Calculated properties

## monoclinic HfO₂ (-111) surface after fluorination (18.3 × 10¹⁴ F atoms/cm²), surface Hf atom (bonded to 4 F and 4 O; 2.2 Å below the adsorbate-free surface's top heavy atom) beside intact adsorbed trisilylamine, 0.76 nm⁻² coverage
HSE06 ΔSCF on r2SCAN+rVV10 geometries results
remark: its lab check passed, but had no case like this; the surface is metastable, as it has a lower form; a bond of the surface opens; less sure for a transition metal in a compound
Hf 4f7/2 binding energy shift relative to the substrate peak: 1.02 eV